Computed values

crystal & symmetry & system & method & result \\
\hline
InGa$_{3}$P$_{3}$Sb & P3m1, No. 156 & - & PET-MAD-S 1.6 (machine-learned potential) & lowest optical phonon at the zone centre (negative if imaginary) 47.88 cm⁻¹; mean lattice thermal conductivity at 300 K 23.26 W/(m K); lattice thermal conductivity across the c axis at 300 K 26.09 W/(m K); lattice thermal conductivity along the c axis at 300 K 17.61 W/(m K); mean lattice thermal conductivity at 300 K with a single isotope of each element 23.74 W/(m K) \\
CaInSiH & P3m1 & on the lattice of CaInGeH & DFT-HSE06 & lowest optical phonon at the zone centre (negative if imaginary) 116.0 cm⁻¹ \\